First-principles data

Within transition-state theory on HSE06-D3(BJ)//r2SCAN+rVV10, the reaction O-H* + HfI4 → O-HfI3* + HI at a full inhibitor layer of (dimethylamino)trimethylsilane (bound by SiMe3(NMe2) + H* → SiC3H9* + C2H7N; 2.8 per nm²), less one molecule per cell, on amorphous SiO2 with 4.1 OH/nm² (1.45 nm² periodic slab, gas held at 10 Pa) (remark: not checked against measurements; one patch of a glass that a learned potential made; the slab has a lower form; with estimated vibrations) is found to have a Arrhenius activation energy of the reaction from the adsorbed state (250 °C) of 0.74 eV, a log10 of the rate constant of the reaction from the adsorbed state in s⁻¹ (250 °C) of 6.0, a log10 of the reverse rate constant in s⁻¹ (250 °C) of 8.5, a Arrhenius activation energy of desorption of the gaseous product (250 °C) of 0.37 eV, a log10 of the rate constant of desorption of the gaseous product in s⁻¹ (250 °C) of 11.5 and a log10 of the reaction probability per collision (250 °C) of -1.9. The reaction NH2* + Hthd → thd* + NH3 (Hthd = 2,2,6,6-tetramethyl-3,5-heptanedione (enol)) on amorphous Si3N4 film surface with NH2 and NH site densities of 4.3 and 4.3 nm⁻², respectively (2.33 nm² periodic slab, gas held at 10 Pa) was studied in transition-state theory on rev-vdW-DF2//r2SCAN+rVV10 (remark: this method missed its lab check on sticking probabilities; a higher saddle may lie on the way; an upper limit; its edge-sharing tetrahedra may be unusually reactive; one patch of a glass that a learned potential made; the slab has a lower form), where its Arrhenius activation energy of the reaction from the adsorbed state (250 °C) equals 0.98 eV, its log10 of the rate constant of the reaction from the adsorbed state in s⁻¹ (250 °C) equals 2.3 and its log10 of the reaction probability per collision (250 °C) equals -9.9.